Relaxed structures from a DFT study of Ni on W's site beside a vacancy of S in free-standing monolayer 2H-WS2

They can include metastable forms and reference structures, such as a clean host or a free molecule. Learned potentials proposed many of the starting structures, and made any amorphous part.

A slab (NiS71W35, charge +2), relaxed in HSE06:
107
Lattice="18.9535 0 0 -9.4768 16.4142 0 0 0 19" pbc="T T F"
S 3.147 1.838 7.925
S 15.806 1.838 7.928
S -1.604 4.611 7.891
S 1.603 4.611 7.889
S 0 7.325 7.95
S -6.282 12.716 7.935
S 6.282 12.717 7.936
S 9.477 12.727 7.943
S -7.862 15.433 7.913
S 7.861 15.433 7.914
S -4.703 15.483 7.919
S 4.703 15.483 7.921
S 6.318 1.841 7.96
S 9.477 1.834 7.978
S 12.636 1.841 7.962
S 4.751 4.57 7.967
S 7.9 4.562 7.987
S 11.054 4.562 7.988
S 14.203 4.569 7.97
S -3.17 7.307 7.969
S 3.169 7.308 7.968
S 6.322 7.291 7.982
S 9.477 7.283 7.991
S 12.631 7.29 7.984
S -4.734 10.017 7.975
S -1.58 10.041 7.964
S 1.58 10.041 7.964
S 4.734 10.017 7.974
S 7.895 10.005 7.975
S 11.058 10.005 7.975
S -3.146 12.76 7.962
S 0 12.772 7.966
S 3.146 12.761 7.962
S -1.573 15.511 7.965
S 1.573 15.511 7.965
S -0.001 1.603 8.26
W -1.541 2.868 9.42
W 1.54 2.868 9.418
Ni 9.477 15.905 9.353
W -6.28 16.407 9.447
W 6.28 16.407 9.45
W 6.308 0.009 9.511
W 9.477 0.008 9.531
W 12.645 0.009 9.512
W 4.719 2.743 9.507
W 7.891 2.734 9.538
W 11.062 2.734 9.54
W 14.234 2.743 9.51
W -3.154 5.476 9.525
W 0 5.469 9.483
W 3.154 5.476 9.523
W 6.315 5.473 9.543
W 12.639 5.473 9.545
W -1.583 8.217 9.52
W 1.583 8.217 9.52
W 4.74 8.202 9.539
W 7.896 8.198 9.547
W 11.057 8.198 9.548
W 14.213 8.202 9.54
W -3.157 10.943 9.529
W 0 10.948 9.526
W 3.157 10.943 9.529
W 6.316 10.928 9.53
W 9.477 10.926 9.525
W 12.638 10.928 9.53
W -7.846 13.635 9.479
W 7.846 13.635 9.48
W -4.738 13.673 9.507
W -1.578 13.685 9.524
W 1.578 13.685 9.525
W 4.738 13.674 9.508
W 9.477 5.466 9.552
S -7.949 15.554 10.924
S 7.95 15.554 10.924
S 3.026 1.838 11.007
S 15.928 1.838 11.01
S 9.477 12.782 11.044
S 6.287 1.824 11.08
S 9.476 1.823 11.098
S 12.666 1.824 11.082
S 4.722 4.549 11.084
S 14.231 4.55 11.087
S -1.538 4.56 11.075
S 1.538 4.56 11.074
S 7.89 4.552 11.105
S 11.062 4.552 11.106
S -3.15 7.294 11.09
S 0 7.287 11.061
S 3.15 7.294 11.088
S 6.313 7.291 11.108
S 9.477 7.288 11.111
S 12.64 7.291 11.109
S -4.733 10.03 11.094
S -1.577 10.034 11.087
S 1.577 10.034 11.087
S 4.733 10.029 11.094
S 7.899 10.029 11.097
S 11.055 10.029 11.097
S -6.308 12.764 11.079
S -3.161 12.775 11.08
S 0 12.774 11.086
S 3.161 12.775 11.08
S 6.308 12.763 11.079
S -4.758 15.51 11.056
S -1.591 15.512 11.081
S 1.59 15.512 11.081
S 4.757 15.51 11.058

A slab (NiS71W35, charge +2, net moment 2 μB), relaxed in HSE06:
107
Lattice="18.9535 0 0 -9.4768 16.4142 0 0 0 19" pbc="T T F"
S 3.169 1.836 7.916
S 6.323 1.841 7.948
S 12.631 1.842 7.949
S 15.783 1.836 7.917
S -1.61 4.589 7.919
S 1.61 4.589 7.918
S -6.281 12.719 7.92
S 6.281 12.719 7.921
S 9.477 12.74 7.932
S -3.145 12.755 7.947
S 3.145 12.755 7.947
S -7.856 15.439 7.908
S 7.855 15.439 7.909
S -4.702 15.485 7.911
S -1.571 15.506 7.947
S 1.572 15.506 7.947
S 4.703 15.485 7.912
S 9.477 1.833 7.956
S 4.749 4.576 7.96
S 7.9 4.566 7.967
S 11.053 4.566 7.967
S 14.204 4.575 7.961
S -3.167 7.302 7.963
S 0 7.298 7.963
S 3.167 7.303 7.963
S 6.321 7.294 7.968
S 9.476 7.29 7.969
S 12.632 7.294 7.967
S -4.733 10.017 7.959
S -1.577 10.028 7.957
S 1.577 10.028 7.958
S 4.733 10.017 7.96
S 7.895 10.012 7.957
S 11.058 10.012 7.957
S 0 12.764 7.951
S -0.001 1.621 8.349
Ni 9.475 15.882 9.356
W 3.213 0.003 9.451
W 6.318 0.006 9.497
W 9.477 0.007 9.511
W 12.636 0.006 9.498
W 15.74 0.003 9.452
W 4.734 2.745 9.506
W 7.898 2.738 9.519
W 11.055 2.738 9.519
W 14.219 2.745 9.508
W -1.615 2.834 9.462
W 1.615 2.834 9.459
W -3.166 5.483 9.526
W 0 5.456 9.508
W 3.165 5.482 9.526
W 6.32 5.475 9.529
W 9.476 5.471 9.53
W 12.633 5.475 9.529
W -1.582 8.208 9.52
W 1.582 8.208 9.52
W 4.741 8.205 9.528
W 7.897 8.203 9.528
W 11.056 8.203 9.528
W 14.212 8.205 9.527
W -3.156 10.939 9.516
W 0 10.943 9.516
W 3.155 10.939 9.516
W 6.315 10.93 9.514
W 9.477 10.932 9.507
W 12.639 10.93 9.513
W -7.837 13.64 9.469
W 7.837 13.64 9.469
W -4.734 13.67 9.494
W -1.576 13.681 9.508
W 1.576 13.681 9.508
W 4.734 13.67 9.494
S -7.941 15.549 10.921
S 7.941 15.548 10.922
S 3.099 1.82 11.031
S 15.853 1.82 11.033
S 9.477 12.788 11.028
S -4.742 15.501 11.048
S 4.741 15.5 11.049
S 6.308 1.824 11.067
S 9.476 1.823 11.079
S 12.645 1.824 11.068
S -1.568 4.56 11.082
S 1.568 4.558 11.081
S 4.74 4.558 11.079
S 7.898 4.555 11.087
S 11.055 4.556 11.087
S 14.213 4.559 11.08
S -3.159 7.302 11.087
S 0 7.287 11.07
S 3.159 7.301 11.087
S 6.32 7.296 11.092
S 9.477 7.294 11.09
S 12.634 7.296 11.091
S -4.735 10.032 11.08
S -1.578 10.033 11.079
S 1.577 10.033 11.079
S 4.735 10.032 11.081
S 7.901 10.034 11.079
S 11.053 10.034 11.078
S -6.304 12.762 11.067
S -3.158 12.771 11.066
S 0 12.772 11.071
S 3.158 12.771 11.066
S 6.303 12.762 11.067
S -1.584 15.508 11.065
S 1.583 15.508 11.065

A slab (NiS71W35, charge +1, net moment 1 μB), relaxed in HSE06:
107
Lattice="18.9535 0 0 -9.4768 16.4142 0 0 0 19" pbc="T T F"
S 3.174 1.847 7.913
S 15.78 1.846 7.913
S -1.603 4.579 7.909
S 1.603 4.578 7.909
S -6.278 12.721 7.923
S 6.278 12.721 7.923
S 9.477 12.742 7.933
S -7.852 15.443 7.903
S 7.851 15.443 7.903
S -4.7 15.488 7.911
S 4.699 15.487 7.911
S 6.325 1.841 7.953
S 9.477 1.834 7.968
S 12.628 1.841 7.954
S 4.75 4.575 7.964
S 7.9 4.566 7.977
S 11.053 4.566 7.977
S 14.203 4.575 7.964
S -3.165 7.299 7.963
S 0 7.303 7.951
S 3.165 7.299 7.962
S 6.321 7.294 7.974
S 9.477 7.29 7.98
S 12.632 7.294 7.975
S -4.732 10.016 7.964
S -1.578 10.03 7.957
S 1.578 10.03 7.957
S 4.731 10.016 7.964
S 7.895 10.014 7.963
S 11.058 10.014 7.964
S -3.144 12.757 7.951
S 0 12.766 7.955
S 3.143 12.757 7.951
S -1.57 15.507 7.952
S 1.57 15.507 7.953
S 0 1.575 8.305
Ni 9.476 15.871 9.344
W 3.21 0.023 9.44
W 15.742 0.021 9.44
W -1.579 2.808 9.435
W 1.579 2.807 9.435
W 6.318 0.004 9.501
W 9.476 0.005 9.519
W 12.635 0.004 9.501
W 4.732 2.747 9.505
W 7.895 2.738 9.528
W 11.058 2.738 9.528
W 14.222 2.746 9.505
W -3.155 5.476 9.522
W 0 5.456 9.491
W 3.155 5.476 9.521
W 6.319 5.476 9.534
W 9.477 5.471 9.54
W 12.635 5.476 9.535
W -4.737 8.202 9.531
W -1.581 8.207 9.515
W 1.58 8.207 9.515
W 4.737 8.202 9.53
W 7.896 8.205 9.535
W 11.057 8.205 9.535
W -6.313 10.932 9.517
W -3.154 10.94 9.518
W 0 10.943 9.517
W 3.154 10.94 9.518
W 6.313 10.932 9.517
W 9.477 10.936 9.512
W -7.837 13.649 9.466
W 7.837 13.648 9.466
W -4.733 13.673 9.495
W -1.576 13.683 9.512
W 1.576 13.682 9.513
W 4.733 13.672 9.495
S -7.946 15.564 10.907
S 7.945 15.563 10.907
S 3.079 1.833 11.025
S 15.875 1.832 11.024
S 9.477 12.798 11.027
S -4.752 15.51 11.044
S 4.751 15.509 11.045
S 6.301 1.822 11.071
S 9.476 1.823 11.085
S 12.653 1.822 11.072
S -1.548 4.54 11.065
S 1.548 4.541 11.066
S 4.729 4.557 11.08
S 7.894 4.556 11.095
S 11.059 4.556 11.095
S 14.224 4.556 11.08
S -3.15 7.292 11.084
S 0 7.278 11.06
S 3.15 7.292 11.084
S 6.315 7.297 11.096
S 9.477 7.296 11.097
S 12.639 7.297 11.096
S -4.732 10.031 11.082
S -1.576 10.029 11.077
S 1.576 10.029 11.077
S 4.732 10.031 11.082
S 7.899 10.038 11.083
S 11.054 10.038 11.083
S -6.305 12.768 11.066
S -3.159 12.773 11.067
S 0 12.77 11.073
S 3.159 12.773 11.067
S 6.305 12.768 11.065
S -1.586 15.508 11.07
S 1.585 15.507 11.071

A slab (NiS71W35, charge +1, net moment 3 μB), relaxed in HSE06:
107
Lattice="18.9535 0 0 -9.4768 16.4142 0 0 0 19" pbc="T T F"
S 3.146 1.824 7.925
S 15.808 1.824 7.925
S -1.611 4.626 7.903
S 1.61 4.626 7.903
S -6.294 12.721 7.933
S 6.293 12.72 7.934
S 9.477 12.704 7.935
S -7.875 15.438 7.915
S 7.877 15.437 7.916
S -4.714 15.48 7.923
S 4.714 15.48 7.923
S 6.311 1.837 7.958
S 9.477 1.829 7.966
S 12.643 1.837 7.957
S 4.743 4.57 7.964
S 7.898 4.558 7.976
S 11.056 4.558 7.976
S 14.21 4.57 7.964
S -3.169 7.315 7.964
S 0 7.326 7.958
S 3.169 7.315 7.965
S 6.319 7.288 7.975
S 9.477 7.28 7.978
S 12.634 7.288 7.974
S -4.734 10.02 7.965
S -1.579 10.041 7.962
S 1.579 10.041 7.962
S 4.734 10.02 7.966
S 7.892 10 7.967
S 11.061 10 7.967
S -3.15 12.759 7.956
S 0 12.772 7.959
S 3.15 12.759 7.957
S -1.577 15.508 7.958
S 1.576 15.508 7.958
S 0 1.688 8.3
W -1.587 2.876 9.442
W 1.587 2.875 9.442
Ni 9.477 15.876 9.378
W 6.307 0.004 9.507
W 9.477 0.006 9.52
W 12.647 0.004 9.507
W 4.717 2.741 9.509
W 7.892 2.732 9.527
W 11.061 2.732 9.527
W 14.237 2.741 9.509
W -3.163 5.494 9.524
W 0 5.487 9.5
W 3.163 5.494 9.524
W 6.314 5.468 9.534
W 9.477 5.463 9.537
W 12.639 5.468 9.533
W -4.741 8.208 9.532
W -1.583 8.221 9.522
W 1.582 8.221 9.522
W 4.74 8.208 9.532
W 7.896 8.191 9.535
W 11.057 8.191 9.535
W -3.159 10.943 9.523
W 3.158 10.943 9.523
W 6.312 10.926 9.522
W 9.477 10.912 9.518
W 12.642 10.926 9.522
W 0 10.952 9.522
W 7.875 13.609 9.48
W 11.078 13.609 9.48
W -4.74 13.669 9.503
W -1.579 13.683 9.517
W 1.579 13.683 9.517
W 4.739 13.669 9.503
W -6.29 16.391 9.458
W 6.289 16.39 9.459
S -7.954 15.538 10.939
S 7.952 15.539 10.94
S 3.058 1.814 11.017
S 15.895 1.815 11.016
S 6.291 1.823 11.072
S 9.477 1.821 11.085
S 12.662 1.823 11.072
S 7.893 4.549 11.092
S 11.06 4.549 11.092
S -1.561 4.584 11.079
S 1.561 4.584 11.079
S 4.727 4.554 11.081
S 14.226 4.554 11.08
S -3.157 7.309 11.088
S 0 7.305 11.071
S 3.157 7.309 11.089
S 6.314 7.288 11.096
S 9.477 7.283 11.097
S 12.639 7.288 11.095
S -4.735 10.032 11.088
S -1.578 10.04 11.083
S 1.578 10.04 11.083
S 4.735 10.032 11.089
S 7.895 10.019 11.086
S 11.058 10.019 11.086
S 9.477 12.748 11.054
S -6.314 12.758 11.073
S -3.162 12.773 11.073
S 0 12.777 11.079
S 3.162 12.773 11.074
S 6.314 12.758 11.073
S -4.755 15.499 11.055
S -1.589 15.51 11.072
S 1.589 15.51 11.072
S 4.754 15.499 11.055

A slab (NiS71W35), relaxed in HSE06:
107
Lattice="18.9535 0 0 -9.4768 16.4142 0 0 0 19" pbc="T T F"
S 3.202 1.857 7.905
S 15.751 1.858 7.904
S -1.604 4.548 7.934
S 1.604 4.547 7.934
S -6.272 12.724 7.922
S 6.271 12.724 7.922
S 9.477 12.758 7.937
S -7.839 15.451 7.905
S -4.697 15.492 7.912
S 4.697 15.492 7.912
S 7.839 15.451 7.905
S 6.333 1.841 7.956
S 9.476 1.834 7.967
S 12.62 1.841 7.956
S 4.753 4.582 7.97
S 7.902 4.571 7.977
S 11.051 4.571 7.977
S 14.2 4.582 7.969
S -3.161 7.292 7.967
S 0 7.28 7.964
S 3.161 7.292 7.968
S 6.32 7.299 7.977
S 9.477 7.298 7.981
S 12.633 7.299 7.977
S -4.729 10.015 7.967
S -1.575 10.019 7.962
S 1.575 10.019 7.962
S 4.729 10.015 7.967
S 7.895 10.023 7.965
S 11.058 10.023 7.964
S -3.14 12.754 7.951
S 0 12.759 7.957
S 3.14 12.754 7.951
S -1.567 15.503 7.951
S 1.567 15.503 7.951
S 0 1.535 8.387
Ni 9.477 15.826 9.341
W 3.228 0.06 9.443
W 15.725 0.06 9.443
W 6.326 -0.001 9.501
W 9.477 0.002 9.517
W 12.627 -0.001 9.501
W 1.627 2.749 9.455
W 7.9 2.742 9.528
W 11.053 2.742 9.527
W 17.326 2.75 9.455
W 4.746 2.751 9.51
W 14.208 2.751 9.51
W 0 5.437 9.507
W -3.157 5.474 9.529
W 3.157 5.474 9.529
W 6.324 5.481 9.536
W 9.477 5.477 9.539
W 12.629 5.481 9.536
W -4.734 8.202 9.533
W -1.579 8.197 9.522
W 1.579 8.197 9.522
W 4.734 8.202 9.533
W 7.896 8.213 9.535
W 11.057 8.213 9.535
W -6.31 10.937 9.518
W -3.151 10.937 9.519
W 0 10.936 9.519
W 3.15 10.937 9.519
W 6.309 10.937 9.518
W 9.477 10.947 9.51
W -7.821 13.66 9.464
W -4.729 13.671 9.494
W -1.574 13.679 9.512
W 1.574 13.679 9.512
W 4.728 13.672 9.494
W 7.821 13.66 9.464
S -7.943 15.576 10.895
S 7.943 15.576 10.895
S 9.476 12.814 11.019
S -4.746 15.511 11.044
S 4.746 15.511 11.043
S 3.13 1.831 11.052
S 6.315 1.82 11.071
S 9.477 1.822 11.083
S 12.639 1.82 11.071
S 15.823 1.831 11.052
S -1.561 4.516 11.066
S 1.561 4.516 11.066
S 4.738 4.563 11.083
S 7.898 4.56 11.095
S 11.056 4.56 11.095
S 14.215 4.563 11.083
S -3.151 7.289 11.09
S 0 7.264 11.068
S 3.15 7.289 11.09
S 6.317 7.302 11.096
S 9.477 7.304 11.095
S 12.636 7.302 11.095
S -4.731 10.032 11.082
S -1.575 10.023 11.08
S 1.575 10.023 11.08
S 4.731 10.032 11.082
S 7.9 10.048 11.081
S 11.053 10.048 11.081
S -6.3 12.772 11.066
S -3.156 12.771 11.067
S 0 12.766 11.073
S 3.156 12.771 11.066
S 6.299 12.772 11.066
S -1.582 15.503 11.071
S 1.582 15.504 11.071

A slab (NiS71W35, net moment 2 μB), relaxed in HSE06:
107
Lattice="18.9535 0 0 -9.4768 16.4142 0 0 0 19" pbc="T T F"
S 3.168 1.834 7.945
S 15.785 1.834 7.947
S -1.6 4.57 7.939
S 1.599 4.57 7.938
S -7.782 15.436 7.874
S 7.782 15.435 7.877
S -4.682 15.488 7.949
S 4.683 15.488 7.95
S 6.325 1.841 7.984
S 9.477 1.836 8
S 12.629 1.842 7.984
S 4.747 4.57 7.995
S 7.9 4.57 8.01
S 11.053 4.57 8.009
S 14.206 4.571 7.996
S -3.163 7.293 7.995
S 0 7.303 7.977
S 3.163 7.293 7.995
S 6.32 7.297 8.008
S 9.476 7.298 8.012
S 12.633 7.297 8.007
S -4.73 10.016 7.996
S -1.577 10.026 7.989
S 1.577 10.026 7.99
S 4.73 10.016 7.997
S 7.896 10.027 7.995
S 11.057 10.027 7.995
S -6.276 12.728 7.961
S 6.276 12.727 7.963
S -3.139 12.753 7.981
S 0 12.761 7.987
S 3.139 12.753 7.981
S 9.476 12.774 7.963
S -1.564 15.503 7.984
S 1.565 15.504 7.984
S -0.001 1.615 8.201
Ni 9.475 16.033 9.317
W 3.208 0.004 9.473
W 6.331 0.004 9.532
W 9.477 0.005 9.55
W 12.623 0.005 9.533
W 15.746 0.004 9.476
W 4.729 2.742 9.533
W 14.224 2.743 9.534
W -1.548 2.787 9.456
W 1.549 2.786 9.454
W 0 5.457 9.515
W -1.579 8.202 9.546
W 1.579 8.202 9.546
W -6.31 10.937 9.547
W -3.152 10.938 9.549
W 0 10.938 9.549
W 6.309 10.936 9.548
W 9.477 10.96 9.539
W -7.843 13.69 9.488
W -4.721 13.671 9.525
W -1.574 13.678 9.544
W 1.574 13.678 9.544
W 4.72 13.672 9.526
W 7.843 13.69 9.489
W 7.894 2.74 9.559
W 11.059 2.741 9.559
W -3.15 5.466 9.551
W 3.149 5.465 9.55
W 6.316 5.476 9.565
W 9.476 5.477 9.571
W 12.637 5.477 9.565
W -4.734 8.202 9.561
W 4.734 8.202 9.562
W 7.897 8.214 9.566
W 11.056 8.214 9.565
W 3.151 10.938 9.55
S 3.07 1.826 11.043
S 15.883 1.827 11.045
S 9.477 12.833 11.046
S -7.887 15.559 10.98
S 7.884 15.559 10.984
S 6.299 1.823 11.102
S 9.477 1.825 11.115
S 12.654 1.823 11.102
S -1.535 4.523 11.088
S 1.535 4.522 11.088
S 4.725 4.55 11.108
S 7.893 4.56 11.124
S 11.06 4.56 11.124
S 14.228 4.551 11.109
S -3.147 7.284 11.113
S 0 7.272 11.09
S 3.147 7.283 11.113
S 6.315 7.3 11.125
S 9.477 7.304 11.126
S 12.638 7.3 11.124
S -4.732 10.032 11.112
S -1.576 10.024 11.108
S 1.575 10.023 11.108
S 4.731 10.032 11.113
S 7.903 10.053 11.11
S 11.051 10.054 11.109
S -6.309 12.778 11.084
S -3.155 12.769 11.1
S 0 12.766 11.105
S 3.155 12.769 11.101
S 6.309 12.778 11.085
S -4.733 15.509 11.07
S -1.58 15.504 11.102
S 1.58 15.505 11.102
S 4.732 15.509 11.071

A slab (NiS71W35, net moment 4 μB), relaxed in HSE06:
107
Lattice="18.9535 0 0 -9.4768 16.4142 0 0 0 19" pbc="T T F"
S 3.151 1.819 7.944
S 15.802 1.819 7.944
S -1.607 4.613 7.933
S 1.607 4.613 7.933
S -7.803 15.439 7.879
S 7.802 15.439 7.878
S 6.318 1.836 7.98
S 9.477 1.831 7.993
S 12.636 1.836 7.98
S 4.743 4.567 7.99
S 7.898 4.565 8.002
S 11.055 4.565 8.001
S 14.211 4.567 7.99
S -3.167 7.309 7.995
S 0 7.318 7.986
S 3.167 7.309 7.995
S 6.319 7.295 8.003
S 9.477 7.293 8.005
S 12.634 7.295 8.003
S -4.735 10.024 7.996
S -1.579 10.034 7.993
S 1.579 10.034 7.993
S 4.735 10.024 7.996
S 7.895 10.018 7.995
S 11.059 10.019 7.995
S -6.298 12.736 7.97
S 6.297 12.735 7.97
S 9.477 12.739 7.958
S -3.146 12.755 7.983
S 0 12.764 7.989
S 3.145 12.754 7.983
S -4.694 15.482 7.956
S -1.569 15.502 7.984
S 1.569 15.502 7.984
S 4.694 15.482 7.956
S 0 1.739 8.166
Ni 9.476 16.13 9.337
W 6.324 0.005 9.532
W 9.477 0.003 9.546
W 12.629 0.005 9.532
W 4.722 2.734 9.53
W 14.231 2.734 9.53
W -1.576 2.836 9.452
W 1.576 2.836 9.452
W -3.157 5.483 9.549
W 0 5.478 9.525
W 3.157 5.483 9.549
W -6.312 10.937 9.549
W 6.312 10.937 9.549
W 9.477 10.941 9.543
W -4.727 13.671 9.529
W -1.577 13.678 9.546
W 1.577 13.678 9.546
W 4.727 13.671 9.529
W 7.893 13.661 9.499
W 11.06 13.661 9.499
W -6.298 16.378 9.481
W 6.297 16.378 9.481
W 7.892 2.736 9.551
W 11.061 2.736 9.551
W 6.315 5.472 9.559
W 9.477 5.471 9.563
W 12.639 5.472 9.559
W -4.739 8.209 9.56
W -1.582 8.213 9.551
W 1.581 8.213 9.551
W 4.739 8.209 9.56
W 7.897 8.205 9.562
W 11.056 8.205 9.562
W -3.157 10.942 9.553
W 0 10.945 9.553
W 3.156 10.942 9.553
S 3.063 1.817 11.033
S 15.891 1.817 11.033
S -7.905 15.556 10.992
S 7.904 15.555 10.992
S 6.295 1.823 11.096
S 9.477 1.824 11.108
S 12.658 1.823 11.096
S 4.727 4.547 11.102
S 14.227 4.547 11.102
S -1.555 4.557 11.093
S 1.555 4.557 11.093
S 7.893 4.555 11.116
S 11.06 4.555 11.116
S -3.156 7.298 11.114
S 0 7.292 11.099
S 3.156 7.298 11.115
S 6.316 7.294 11.12
S 9.477 7.294 11.122
S 12.637 7.294 11.12
S -4.738 10.036 11.115
S -1.578 10.033 11.112
S 1.578 10.033 11.112
S 4.737 10.036 11.115
S 7.899 10.038 11.111
S 11.055 10.038 11.111
S -6.324 12.777 11.086
S -3.159 12.77 11.104
S 0 12.771 11.108
S 3.159 12.77 11.104
S 6.324 12.777 11.086
S 9.477 12.788 11.076
S -4.737 15.505 11.073
S -1.583 15.506 11.1
S 1.582 15.506 11.1
S 4.736 15.505 11.073

A slab (NiS71W35), relaxed in HSE06:
107
Lattice="18.9535 0 0 -9.4768 16.4142 0 0 0 19" pbc="T T F"
S -1.599 4.572 7.946
S 1.599 4.572 7.945
S -7.774 15.43 7.87
S 7.774 15.43 7.871
S 3.169 1.834 7.952
S 6.325 1.843 7.987
S 9.477 1.837 8.003
S 12.629 1.842 7.988
S 15.786 1.833 7.953
S 4.747 4.573 8
S 7.9 4.57 8.013
S 11.054 4.57 8.013
S 14.206 4.572 8.001
S -3.163 7.294 8.001
S 0 7.303 7.985
S 3.163 7.294 8.001
S 6.32 7.298 8.012
S 9.477 7.298 8.016
S 12.633 7.298 8.012
S -4.729 10.016 8.001
S -1.577 10.026 7.995
S 1.577 10.026 7.995
S 4.729 10.016 8.001
S 7.895 10.026 7.998
S 11.058 10.026 7.998
S -6.274 12.725 7.963
S 6.273 12.725 7.963
S -3.138 12.752 7.985
S 0 12.76 7.991
S 3.138 12.752 7.985
S 9.477 12.769 7.961
S -4.681 15.487 7.95
S -1.564 15.504 7.987
S 1.564 15.504 7.987
S 4.681 15.487 7.951
S 0 1.598 8.234
Ni 9.475 15.998 9.323
W 3.214 0.004 9.477
W 6.331 0.005 9.535
W 12.622 0.005 9.535
W 15.739 0.002 9.479
W 4.73 2.744 9.538
W 14.224 2.744 9.538
W -1.55 2.792 9.462
W 1.551 2.791 9.461
W 0 5.458 9.524
W 9.477 10.959 9.541
W -7.842 13.688 9.485
W -4.721 13.672 9.528
W -1.574 13.678 9.548
W 1.573 13.678 9.548
W 4.72 13.671 9.528
W 7.842 13.687 9.485
W 9.477 0.005 9.553
W 7.895 2.741 9.562
W 11.059 2.741 9.563
W -3.151 5.467 9.558
W 3.151 5.468 9.557
W 6.317 5.477 9.57
W 9.477 5.477 9.575
W 12.637 5.477 9.57
W -4.734 8.203 9.567
W -1.579 8.203 9.553
W 1.579 8.203 9.553
W 4.734 8.202 9.567
W 7.897 8.214 9.57
W 11.057 8.214 9.57
W -6.309 10.936 9.551
W -3.152 10.938 9.555
W 0 10.939 9.554
W 3.151 10.938 9.555
W 6.309 10.936 9.551
S 3.073 1.826 11.049
S 15.881 1.826 11.049
S 9.477 12.833 11.045
S -7.889 15.565 10.972
S 7.886 15.563 10.975
S 6.3 1.823 11.105
S 9.477 1.825 11.118
S 12.654 1.823 11.105
S -1.537 4.525 11.098
S 1.538 4.525 11.097
S 4.727 4.552 11.114
S 7.894 4.56 11.128
S 11.06 4.56 11.128
S 14.227 4.552 11.114
S -3.148 7.285 11.119
S 0 7.274 11.098
S 3.148 7.285 11.119
S 6.316 7.301 11.13
S 9.477 7.305 11.13
S 12.638 7.301 11.13
S -4.732 10.033 11.117
S -1.576 10.025 11.114
S 1.575 10.025 11.114
S 4.732 10.033 11.117
S 7.903 10.054 11.113
S 11.05 10.054 11.113
S -6.311 12.779 11.086
S -3.155 12.77 11.104
S 0 12.766 11.11
S 3.155 12.769 11.104
S 6.31 12.779 11.087
S -4.73 15.508 11.074
S -1.58 15.505 11.105
S 1.58 15.505 11.106
S 4.729 15.508 11.075

A slab (NiS71W35, charge -1, net moment 1 μB), relaxed in r2SCAN+rVV10:
107
Lattice="19.0199 0 0 -9.5099 16.4717 0 0 0 19" pbc="T T F"
S 3.18 1.854 7.914
S 15.839 1.854 7.914
S -1.605 4.597 7.921
S 1.604 4.597 7.921
S -6.303 12.767 7.924
S 6.302 12.767 7.925
S 9.509 12.767 7.932
S -7.881 15.498 7.893
S -4.726 15.542 7.916
S 4.724 15.542 7.916
S 7.879 15.497 7.893
S 6.34 1.845 7.962
S 9.509 1.838 7.975
S 12.679 1.845 7.962
S 4.759 4.593 7.972
S 7.925 4.579 7.983
S 11.094 4.579 7.983
S 14.26 4.592 7.972
S -3.172 7.329 7.968
S -0.001 7.333 7.959
S 3.17 7.329 7.968
S 6.338 7.318 7.981
S 9.509 7.313 7.985
S 12.681 7.318 7.981
S 7.918 10.045 7.968
S 11.101 10.045 7.968
S -4.745 10.052 7.969
S -1.582 10.068 7.964
S 1.581 10.068 7.964
S 4.744 10.052 7.969
S -3.156 12.803 7.957
S -0.001 12.812 7.961
S 3.154 12.802 7.957
S -1.579 15.561 7.959
S 1.578 15.561 7.959
S -0.001 1.582 8.372
W 3.22 0.036 9.448
W 15.798 0.035 9.449
W -1.591 2.808 9.448
W 1.59 2.808 9.448
Ni 9.509 15.842 9.352
W 9.509 0.003 9.528
W 7.92 2.745 9.538
W 11.098 2.745 9.538
W 4.739 2.756 9.515
W 14.28 2.756 9.516
W -3.162 5.505 9.533
W -0.001 5.487 9.506
W 3.16 5.505 9.533
W 6.337 5.492 9.544
W 9.509 5.487 9.548
W 12.682 5.492 9.544
W -4.749 8.233 9.54
W -1.585 8.24 9.527
W 1.583 8.24 9.528
W 4.748 8.233 9.54
W 7.921 8.23 9.543
W 11.098 8.23 9.543
W -6.328 10.972 9.525
W -3.164 10.979 9.528
W -0.001 10.984 9.527
W 3.163 10.979 9.528
W 6.327 10.972 9.525
W 9.509 10.967 9.518
W -7.878 13.673 9.469
W -4.752 13.72 9.502
W -1.582 13.73 9.522
W 1.581 13.73 9.522
W 4.751 13.72 9.502
W 7.876 13.673 9.469
W -3.176 16.469 9.511
W 3.174 16.47 9.512
S -7.986 15.624 10.909
S 7.984 15.623 10.91
S 3.093 1.831 11.042
S 15.925 1.831 11.043
S 9.509 12.821 11.042
S 6.317 1.826 11.083
S 9.509 1.827 11.097
S 12.701 1.826 11.083
S -1.556 4.558 11.078
S 1.554 4.558 11.078
S 4.74 4.573 11.092
S 7.919 4.57 11.106
S 11.099 4.57 11.106
S 14.279 4.573 11.092
S -3.159 7.322 11.1
S -0.001 7.311 11.079
S 3.158 7.322 11.101
S 6.333 7.321 11.106
S 9.509 7.32 11.107
S 12.685 7.321 11.106
S -4.748 10.068 11.095
S -1.582 10.069 11.092
S 1.58 10.068 11.092
S 4.747 10.068 11.096
S 7.923 10.07 11.091
S 11.096 10.07 11.091
S -6.333 12.814 11.077
S -3.172 12.818 11.079
S -0.001 12.817 11.088
S 3.171 12.818 11.08
S 6.332 12.814 11.077
S -4.778 15.562 11.057
S -1.594 15.561 11.084
S 1.593 15.561 11.084
S 4.777 15.562 11.057
